According to HSE06 hybrid DFT, Be replacing In (Be_In) in c-In2O3 (6-fold O-coordinated In site, mean distance 2.19 Å, total magnetic moment 1 μB for q = 0 and 0 μB for q = -1) (remark: the same atoms are lower as another defect) has a configuration coordinate displacement ΔQ for the 0/-1 transition of 2.94 amu^½ Å and a largest shift in atomic position between the relaxed 0 and -1 charge states of 0.16 Å. At the HSE06 hybrid DFT level, Sb on Al's site in alpha-Al2O3 (space group R-3c) (net spin 1 μB at charge -3 and 0 μB at charge -4, in a metastable form at charge -4) (remark: one charge is never the lowest (negative U); an unsure charge correction) shows a configuration coordinate displacement ΔQ for the -3/-4 transition of 2.86 amu^½ Å and a largest shift in atomic position between the relaxed -3 and -4 charge states of 0.23 Å. At the HISS level, the Na-Pt pair (Na_i–Pt_Si) in diamond cubic Si (net magnetization 1 μB (q = 0), 0 μB (q = -1)) (remark: the spin is unsure) shows a configuration coordinate displacement ΔQ for the 0/-1 transition of 1.84 amu^½ Å and a largest shift in atomic position between the relaxed 0 and -1 charge states of 0.11 Å. At the r2SCAN meta-GGA level, Nb on Ga's site in wurtzite GaN (space group P63mc) (net spin 1 μB at charge +1 and 2 μB at charge 0) (remark: one charge would lose its carrier to a band) shows a configuration coordinate displacement ΔQ for the +1/0 transition of 1.29 amu^½ Å and a largest shift in atomic position between the relaxed +1 and 0 charge states of 0.10 Å. At the DD-r²SCAN level, an O monovacancy (V_O) in monoclinic HfO2 (O site surrounded by 3 Hf atoms averaging 2.08 Å away, m_tot(q = +1) = 1 μB, m_tot(q = 0) = 0 μB, q = 0 not in its ground-state configuration) shows a configuration coordinate displacement ΔQ for the +1/0 transition of 3.40 amu^½ Å and a largest shift in atomic position between the relaxed +1 and 0 charge states of 0.17 Å. According to r2SCAN meta-GGA, a Si monovacancy (V_Si) in alpha-quartz SiO2 (space group P3_221, no. 154) (total magnetic moment 1 μB for q = -3 and 0 μB for q = -4, metastable configuration at q = -3) (remark: an unsure charge correction; less sure for a partly filled level) has a configuration coordinate displacement ΔQ for the -3/-4 transition of 1.41 amu^½ Å and a largest shift in atomic position between the relaxed -3 and -4 charge states of 0.11 Å. At the HISS level, the H-C pair (H_i–C_Si) in β-Si3N4 (total magnetic moment 1 μB for q = -2 and 0 μB for q = -3, metastable configuration at q = -2) (remark: one charge is never the lowest (negative U)) shows a configuration coordinate displacement ΔQ for the -2/-3 transition of 4.47 amu^½ Å and a largest shift in atomic position between the relaxed -2 and -3 charge states of 0.50 Å. According to r2SCAN meta-GGA, Co replacing Hf (Co_Hf) in ordered Hf0.5Zr0.5O2 (space group Pc, no. 7) (total magnetic moment 4 μB for q = +1 and 5 μB for q = 0, metastable configuration at q = +1) (remark: the same atoms are lower as another defect; may be a broken-symmetry spin state; a lower electronic state was found; the spin is unsure) has a configuration coordinate displacement ΔQ for the +1/0 transition of 2.75 amu^½ Å and a largest shift in atomic position between the relaxed +1 and 0 charge states of 0.24 Å. At the HSE06 hybrid DFT level, a polar-face SiO2/4H-SiC structure with one Si atom near the interface replaced by C (0.8 Å into the 4H-SiC from interface 1, the Si face, (0001), of 4H-SiC against SiO2, at a site bonded to 3 C + 1 O) (remark: one site in one model; not converged with the cell's size; this method missed its lab check; includes rebonding) shows a configuration coordinate displacement ΔQ for the 0/-2 transition of 10.9 amu^½ Å. According to HSE06 hybrid DFT, H interstitial near the amorphous Al2O3/amorphous InGa3Zn2O8 interface (1.3 Å deep in the amorphous InGa3Zn2O8 measured from interface #2, number of bonds: 1 to O for charge +1 e, 1 to Ga and 1 to In for charge -1 e) (remark: one site in one model; one charge is only metastable; the glass itself may hold the carrier; not converged with the cell's size; its depth differs with its charge; this method missed its lab check; includes rebonding) has a configuration coordinate displacement ΔQ for the +1/-1 transition of 16.5 amu^½ Å. At the HISS level, Be on Al's site next to a vacancy of Al in wurtzite AlN (space group P63mc) (net spin 0 μB at charge -2 and 1 μB at charge -3) (remark: the spin is unsure; may be a broken-symmetry spin state; the pair isn't bound at some charges) shows a configuration coordinate displacement ΔQ for the -2/-3 transition of 1.31 amu^½ Å and a largest shift in atomic position between the relaxed -2 and -3 charge states of 0.13 Å. According to DD-r²SCAN, interstitial Rh in 4H-SiC (space group P63mc) (net spin 2 μB at charge +1 and 1 μB at charge 0, in a metastable form at charge 0) (remark: the spin is unsure) has a configuration coordinate displacement ΔQ for the +1/0 transition of 10.01 amu^½ Å and a largest shift in atomic position between the relaxed +1 and 0 charge states of 0.91 Å. According to r2SCAN meta-GGA, Co on Zr's site in monoclinic ZrO2 (space group P21/c) (net spin 4 μB at charge +1 and 5 μB at charge 0) (remark: the same atoms are lower as another defect; the spin is unsure) has a configuration coordinate displacement ΔQ for the +1/0 transition of 3.44 amu^½ Å and a largest shift in atomic position between the relaxed +1 and 0 charge states of 0.36 Å. At the HSE06 hybrid DFT level, Si2N2O/Si(001) interface with a nearby nitrogen vacancy (site in the amorphous Si2N2O film, 1.7 Å off interface 2, CN = 3 (Si)) (remark: one site in one model; a nearby site is lower; a lower state of another sort isn't counted; this method missed its lab check; includes rebonding) shows a configuration coordinate displacement ΔQ for the +1/0 transition of 6.5 amu^½ Å. According to DD-r²SCAN, the vacancy-Ga pair (V_O–Ga_Zn) in ZnGaInO4 (space group P2/m, no. 10) (ordered cation arrangement, at the O site with 3 In and 1 Zn nearest neighbours, mean distance 2.12 Å, net magnetization 1 μB in charge state +2 and 0 μB in charge state +1, metastable structure in charge state +1) (remark: one charge is never the lowest (negative U); the pair isn't bound at some charges) has a configuration coordinate displacement ΔQ for the +2/+1 transition of 7.75 amu^½ Å and a largest shift in atomic position between the relaxed +2 and +1 charge states of 0.85 Å. At the HISS level, Li replacing Ga (Li_Ga) in beta-Ga2O3 (space group C2/m, no. 12) (4-fold O-coordinated Ga site, mean distance 1.84 Å, total magnetic moment 2 μB for q = 0 and 1 μB for q = -1) shows a configuration coordinate displacement ΔQ for the 0/-1 transition of 2.45 amu^½ Å and a largest shift in atomic position between the relaxed 0 and -1 charge states of 0.18 Å.